Within r2SCAN, Pd8Al (I4/mmm) is found to have a density of states within about 0.2 eV of the Fermi level of 1.027 states/eV per atom.
an ordered InP₀.₆As₀.₄(11-20) slab (No. 166) (7.8 Å slab) was studied in LDA (remark: doubtful: it includes the strain energy of another functional's geometry), where its surface energy equals 0.7 J/m2.
Within r2SCAN, the (110) surface of K2MnHgCl6 (P-1) (3.6 Å film) (remark: not the ground state) is found to have a surface energy of 0.2 J/m2.
vanadium diselenide (No. 194) was studied in rVV10, where its formation energy equals -0.6 eV/atom.